Within r²SCAN+rVV10, an unsupported 6-cation-layer (111) slab cleaved from ferroelectric o-Hf₀.₅Zr₀.₅O₂ (Pca21) (polar axis c, Hf and Zr in alternate planes, with 1 × (OH⁻ added on the positive face and H⁺ added on the negative face) per 45 Å² cell) (remark: not checked against measurements) is found to have a ⟨d(M–OH)⟩ for μ_2-OH on the P+ face of 2.27 angstrom and a Bader charge averaged over OH species bonded to 2 cations at the surface with positive bound charge of -0.69 e.